Within a mean-field microkinetic model on rev-vdW-DF2 (worse than guessing on published processes), thermal ALD of CoSi on Co/Si-terminated CoSi(100) from CoCp2, then SiH3Cl (doses: 10 Pa for 2 s then 100 Pa for 10 s, with 5 s purges) (remark: this model missed its lab check; growth from the precursor alone may be false; the model has no sink for the precursor's carbon, so any that stays limits growth; some by-products' volatility is assumed; no growth of CoSi, with solid SiC favoured; that may be false, as this functional puts deposition too far uphill; not yet steady) is found to have a net Co growth per cycle (300 °C) of 0.00 atoms/nm² and a net Si growth per cycle (300 °C) of 0.0073 atoms/nm². Within a mean-field microkinetic model on rev-vdW-DF2 (worse than guessing on published processes), thermal ALD of Co on Co(0001) from Co(Me-amd)2, then (CH3)2NNH2 (doses: 10 Pa for 2 s then 100 Pa for 10 s, with 5 s purges, Me-amd: N,N'-dimethylacetamidinate) (remark: this model missed its lab check; the model has no sink for the precursor's carbon, so any that stays limits growth; saturation is unsure, as dense layers rebuild the surface; no growth of Co, with solid C favoured; that may be false, as this functional puts deposition too far uphill) is found to have a net Co growth per cycle (100 °C) of 0.00 atoms/nm², a net Co growth per cycle (200 °C) of 0.00 atoms/nm², a net Co growth per cycle (300 °C) of 0.00 atoms/nm² and a net Co growth per cycle (400 °C) of 0.00 atoms/nm².